DFT results

We ran r2SCAN+rVV10 on the reaction Si-N + H2 → Si-H + H-N of one molecule with one Si-N bond in amorphous Hf2Si2O5N2 (at one 1.78 Å bond picked for a low product, with the attacked Si bonded to 3 O and 1 N, and the leaving N to 3 Si at angles of 116° and 120° to the bond, at the transition state) (remark: a learned potential made the glass) and found that its magnitude of the imaginary frequency with all other glass atoms fixed is 1319 cm⁻¹, its d(Si–N) between the attacked and leaving atoms is 2.07 angstrom, its distance between the attacked Si and the attacking H of the molecule is 1.70 angstrom, its distance between the attacking H of the molecule and the transferred H is 1.00 angstrom and its internuclear distance r from the migrating H to the leaving-group N is 1.35 angstrom. We ran DD-PBE0 on HSE06 geometries on Mn on the Mg site in rock-salt magnesium oxide (charge 0, spin 5/2, about Oh symmetry, nucleus: Mn with 6 O at 2.16 Å, part of the defect and with the most spin) (remark: transition-metal guests' couplings missed their lab check; the orbital term is left out, and may be large) and found that its ⁵⁵Mn isotropic hyperfine coupling constant is -165 MHz and its dipolar part T of the ⁵⁵Mn hyperfine interaction (A∥ = a_iso + 2T) is 0.00 MHz. We ran HSE06 on r2SCAN+rVV10 geometries on rocksalt-structured ZnO with substitutional Zr (4.17% of cation sites) and charge-compensating cation vacancies (4.17% of cation sites) (fully relaxed Zn₄₄Zr₂O₄₈ supercell, one special quasi-random structure) (remark: not checked against measurements) and found that its VBO vs. wurtzite phase, anion-site alignment is -0.22 eV and its ΔCBM vs. wurtzite, anion alignment is 0.33 eV. We ran DFT (r2SCAN) on an O atom (bonded to 2 In and 1 Ga; to 2 In and 2 Ga without the defect; 2.19 Å from the defect) at an O vacancy (charge +2; the missing O was bonded to 1 In and 2 Ga; nearest metals Ga at 2.0 Å, Ga at 2.1 Å, In at 2.2 Å, Ga at 3.3 Å and Ga at 3.5 Å) in amorphous In-Ga-O with In:Ga = 1:2 (remark: such values missed their lab check; a learned potential made the glass) and found that its ¹⁷O QCC (C_Q) is 5.49 MHz and its EFG tensor asymmetry is 0.41. We ran r2SCAN+rVV10 on polar orthorhombic (Pca21) HfO₂ with Y on 6.25% of the cation sites and P on 6.25% of the cation sites (fully relaxed, one Hf₂₈Y₂P₂O₆₄ SQS, uniform shift-across (SA) switching path through Pbcm, O passing through the cation planes) and found that its average volume per cation in the transition-state structure is 33.36 Å³ and its computed energy band gap (at the transition state) is 2.80 eV. When aq. HO₂⁻ oxidation of SiF₃-SiH₂OH (Si-Si bond, Si cluster model) (3 additional explicit water molecules, 1 M etchant, stepwise oxidation) is calculated with r2SCAN-D4/SMD//B3LYP-D4 (remark: this method missed its lab check), the Gibbs energy of activation at 25 °C taken as the largest increase from the reactants or any preceding minimum on or off the reaction path is 45.8 kJ/mol and the log10 of the Eyring rate constant per bond (s⁻¹) at 25 °C and 1 M etchant is 4.8. We ran hybrid DFT (HSE06) on a Si dangling bond (backed by three Si, a centre of the Pb family) with added O near the interface of SiO2 on Si0.75Ge0.25(110) strained to Si (0.8 Å into the Si0.75Ge0.25 from interface 2) (remark: one site in one model; the site was built around H, so may be tight; a lower structure may be missing; the passivant also bonds to other atoms; the defect moves or rebonds away from this site; not checked against measurements) and found that its energy gain on capture of a free O atom (positive if bound) without change of the charge state +1 is 6.09 eV, its energy gain on capture of a free O atom (positive if bound) without change of the charge state 0 is 5.73 eV, its energy cost of removing the bound O as a free atom with the Fermi energy at the valence band edge E_v of Si₀.₇₅Ge₀.₂₅ is 6.05 eV, its binding energy relative to an isolated O atom with the Fermi level at midgap of Si₀.₇₅Ge₀.₂₅ (positive = bound) is 5.73 eV and its energy gain on capture of a neutral O atom from vacuum (Fermi level at the Si₀.₇₅Ge₀.₂₅ conduction-band minimum, positive if exothermic) is 5.69 eV. We ran DD-r2SCAN on a Hf vacancy defect in HfZrO₄ (HZO) (Pc) (μ_tot(q = -1) = 1 μB, μ_tot(q = -2) = 0 μB) (remark: such values missed their lab check) and found that its classical (Franck-Condon) emission energy for radiative electron capture at charge -1 is 2.47 eV and its vertical optical ionization energy, electron to the conduction band, initial charge state -2 is 5.63 eV. We ran rev-vdW-DF2 on SiHI₂_ad on the Si termination of tetragonal MoSi₂(112) already bearing Br adatoms at an areal density of 6.5 nm⁻² (supercell area of 1.24 nm²) (remark: this method missed its lab check on clean surfaces; the surface itself rearranges; the layer rearranges into a higher form than its reference, and a lower one may exist; an adsorbed state may be short-lived; the layer has a lower arrangement that the search missed) and found that its weakening of adsorption relative to the clean surface (positive if weaker) is 1.12 eV. When a shorted ZrO₂-based FeCAP (Pca21 phase, (111) orientation) with Ag(111) electrodes (6 cation planes thick, fcc Ag strained to fit the film, abrupt single-domain model, polarization counted from cubic fluorite, at the interface that the polarization points away from) is calculated with r2SCAN+rVV10 (remark: not checked against measurements; the electrode is strained by up to 6.2%), the height of the first electrode layer above the film's outermost cations is 3.28 angstrom, the buckling of the interfacial electrode plane is 0.28 angstrom, the electrode Bader charge (half nearest the interface) is 0.95 e/nm², the average net charge on the film's outermost oxygen atoms from Bader analysis is -1.30 e and the maximum height of the film's O atoms above its outermost cation plane is 1.12 angstrom. We ran HSE06 ΔSCF on r2SCAN+rVV10 geometries on a C atom (bonded to 3 H and N; C-N 1.45 Å; one of 6 alike) of intact adsorbed Sn(NMe2)4 on F–Si(100)(2×1) with one Si–F bond per dimer atom (0.85 nm⁻² coverage) (remark: not checked against measurements; at best metastable, as a reacted form is lower) and found that its ΔBE(C 1s) relative to C bound to 3 H and N in TDMASn vapor is 0.93 eV. We ran ωB97X-D3(BJ) on the reactant complex of the gas-phase protolysis Ta(CH3)2Cl3 + HCl → Ta(CH3)Cl4 + CH4 (singlet) and found that its scissile Ta–C bond distance is 2.13 angstrom, its Mayer bond order of the reaction's scissile Ta–C bond is 1.13, its scissile H–Cl bond distance is 1.29 angstrom, its Mayer bond order of the reaction's scissile H–Cl bond is 0.95, its Ta-Cl internuclear distance for the bond formed in going from reactants to products is 4.39 angstrom and its Mayer bond index of the Ta-Cl bond that the reaction creates is 0.03.